DFT results

crystal & space group & case & theory & remark & result \\
\hline
Ga3RhIr2Zr3 & #189 & (10-10) facet, film 6.2 angstroms in thickness & PBEsol+DMFT & - & calculated band gap 0.00 eV \\
EuH2 & #62 & (0 0 1) facet, film 3.5 angstroms in thickness & DFT-HSE06 & - & magnetic moment 2.33 μB/atom \\
In3TiSc12 & #123 & aluminum replacing indium (site 1 of 2), 1-in-6 replacement & AM05 & - & density of states within about 0.4 eV of the Fermi level 1.426 states/eV per atom \\
CaMg4Pd2 & P42/mnm & (001) surface, 8.8 Å film & SCAN+rVV10 & doubtful: it includes the strain energy of another functional's geometry & surface energy 1.10 J/m2 \\
AlLa6Sb2 & #189 & (10-10) facet, film 22.0 angstroms in thickness & HSE12 & - & density of states within about 0.2 eV of the Fermi level 0.940 states/eV per atom \\
Ti5TaAl2C4 & P-3m1 & neutral Ta vacancy, 48-atom cell, from the pure elements & DFT-r2SCAN & - & formation energy 5.72 eV \\
CdZrF6 & Fm-3m & (001) surface, 4.2 Å film & WC & - & electron affinity 4.62 eV \\
berndtite (SnS2) & #164 & 2D form, thickness of 3 layers & rev-vdW-DF2 & - & electron effective mass 0.40 m_e \\